| Formula | Space group | System | Method | Remark | Result |
|---|---|---|---|---|---|
| tetragonal intermetallic CuAl2 | I4/mcm, #140 | Cl interstitial migration, fastest diffusion direction [001], 1 bar Cl2, dilute limit assumed, compound formation neglected | PBEsol + harmonic transition-state theory on rescaled r2SCAN geometries and vibrations | not checked against measurements | base-10 logarithm of the permeability in atoms per meter per second at 100 °C -9.7; base-10 logarithm of the permeability in atoms per meter per second at 400 °C 2.5; base-10 logarithm of the permeability in atoms per meter per second at 800 °C 8.2 |
| TiAl3 | I4/mmm | C migration by the interstitial mechanism, in the fastest direction, nearly isotropic, under 1 bar each of CH4 and H2, as if the solution stayed dilute and no compound formed | r2SCAN+rVV10 + harmonic transition-state theory on rescaled r2SCAN geometries and vibrations | not checked against measurements; beyond the dilute limit, so only a formal value | base-10 logarithm of the permeability in atoms per meter per second at 800 °C 12.4 |